{"formula": "rocksalt PbSe", "xc": "r2SCAN", "magnetic moment [μB per atom]": 0.0}